{"compound": "gas-phase dissociative electron attachment e⁻ + OEt → HCHO + CH3⁻", "system": "parent molecule: ethoxyl radical", "method": "r2SCAN-D4//ωB97X-D3(BJ)", "remark": "not checked against measurements; a structure keeps a stray imaginary mode", "thermochemical onset at 0 K [eV]": 0.75}
{"compound": "gas-phase DI process e⁻ + Al(OAc)3 → 2e⁻ + Al(OAc)2⁺ + OAc", "method": "ωB97M-V//ωB97X-D3(BJ)", "remark": "not checked against measurements", "thermochemical onset at 0 K [eV]": 11.47}
{"compound": "the gas-phase dissociative ionization e⁻ + MoHCl → MoH⁺ + Cl + 2 e⁻", "method": "B2GP-PLYP-D3(BJ)//ωB97X-D3(BJ)", "remark": "not checked against measurements", "thermochemical onset at 0 K [eV]": 11.48}
{"compound": "gas-phase dissociative electron attachment e⁻ + MoCl(OEt) → MoCl + OEt⁻", "method": "B2GP-PLYP-D3(BJ)//ωB97X-D3(BJ)", "remark": "not checked against measurements", "thermochemical onset at 0 K [eV]": 2.09}
{"compound": "the gas-phase dissociative ionization e⁻ + HfCpCl3 → HfCpCl2 + Cl⁺ + 2 e⁻", "method": "PBE0-D3(BJ)//ωB97X-D3(BJ)", "remark": "not checked against measurements", "thermochemical onset at 0 K [eV]": 17.97}
{"compound": "gas-phase dissociative ionization e⁻ + SiMe3(NMe2) → SiMe3⁺ + NMe2 + 2 e⁻", "method": "ωB97M-V//ωB97X-D3(BJ)", "remark": "not checked against measurements", "thermochemical onset at 0 K [eV]": 10.18}
{"compound": "SiH2F + H⁺ + 2e⁻ channel in the electron ionization of gas-phase SiH3F", "method": "B2GP-PLYP-D3(BJ)//ωB97X-D3(BJ)", "remark": "not checked against measurements", "thermochemical onset at 0 K [eV]": 17.49}
{"compound": "electron-impact ion-pair formation from gas-phase WO(NH2)2 yielding WO(NH2)⁺ and NH2⁻", "method": "r2SCAN-D4//ωB97X-D3(BJ)", "remark": "not checked against measurements; a ground state's spin is unsure", "thermochemical onset at 0 K [eV]": 11.49}